Simulation summary

Q: What does DFT-LDA give for Pb2TiTaO6 [P4/mmm, tetragonal] (+0.5% strain applied along the [100] axis) (remark: doubtful)?
A: The magnetic moment is 0.00 μB/atom.

Task: estimate the HSE result for a two-dimensional crystal of IrRuCl6.
Answer: magnetic moment 0.12 μB/atom

Q: What does LDA (VWN) give for Mn2Fe3 [C2/m, monoclinic]?
A: The magnetic moment is 1.58 μB/atom.

Q: What does DFT-LDA give for Pb2V2Te5 [P-3m1]?
A: The magnetic moment is 0.46 μB/atom.

Q: What does GGA-PBE give for Ba2NiCdC6 [Fm-3m, cubic]?
A: The magnetic moment is 0.00 μB/atom.

Q: What does GGA-PBE give for InPb2ReO6 [Fm-3m, cubic]?
A: The magnetic moment is 0.20 μB/atom.

Q: What does PBEsol+U give for SrCaRu2O6 [Fm-3m, cubic]?
A: The magnetic moment is 0.35 μB/atom.

Q: What does HSE give for Hf2RuTiO8 [C222]?
A: The magnetic moment is 0.17 μB/atom.

Q: What does rSCAN give for Tb3Al [Pm-3m, cubic]?
A: The magnetic moment is 4.94 μB/atom.

Task: estimate the GGA-PBEsol result for Fe2Co3Pt [Cmmm].
Answer: magnetic moment 1.81 μB/atom

Task: estimate the r²SCAN result for Li5Fe2Mn5O12 [C2, monoclinic].
Answer: magnetic moment 0.17 μB/atom

Task: estimate the GGA-PBE result for MgCo2Sn2S2 [C2/m, monoclinic] (-1.5% equibiaxial strain in (001)).
Answer: magnetic moment 0.10 μB/atom

Q: What does PBE+U give for Cs2NaGdF6 [Fm-3m, cubic]?
A: The magnetic moment is 0.70 μB/atom.

Q: What does GGA-PBE give for Fe3CoNi2 [C2/m, monoclinic]?
A: The magnetic moment is 1.76 μB/atom.

Task: estimate the PBE+U result for Cs3CoGe2O7 [C2/c, monoclinic].
Answer: magnetic moment 0.31 μB/atom

Q: What does GGA-PBEsol give for Fe2Pt3Ni3 [P4mm] (-0.75% biaxial strain in the (001) plane)?
A: The magnetic moment is 1.14 μB/atom.

Task: estimate the WC result for a two-dimensional crystal of CrTaS4 (remark: not the ground state).
Answer: magnetic moment 0.45 μB/atom

Task: estimate the WC result for AuNi3 [R-3m] (on the lattice of AuCu3).
Answer: magnetic moment 0.45 μB/atom
Experiment gives unstrained Ni0.75Au0.25 (alloy, Fm-3m) a saturation moment per atom of 0.32 μB (quenched solid solution, from saturation magnetisation extrapolated to 0 K).

Q: What does GGA-PBEsol give for ZnMn3Te4 [P-3m1, trigonal]?
A: The magnetic moment is 1.36 μB/atom.

Q: What does GGA-PBE give for Sr11Co2Si10 [C2/m]?
A: The magnetic moment is 0.00 μB/atom.

Q: What does PBE+U give for La2Cr2SiO9 [C2/m, monoclinic]?
A: The magnetic moment is 0.29 μB/atom.

Task: estimate the PBE+U result for EuRhSi [Pnma, orthorhombic].
Answer: magnetic moment 2.38 μB/atom

Q: What does r²SCAN give for Rb4CoO3 [P-1, triclinic]?
A: The magnetic moment is 0.38 μB/atom.

Task: estimate the r²SCAN result for Mn3Co3Pt2 [P4mm, tetragonal] (-2% equibiaxial strain in (001)) (remark: not the ground state).
Answer: magnetic moment 2.26 μB/atom